Calculated properties

## In2GaP3 in P3m1, -2.25% biaxial strain in the (0001) plane, other dimensions held
DFT-r2SCAN results
energy relative to the unstrained cell: 14.23 meV/atom
mean in-plane stress, positive in tension: -4.386 GPa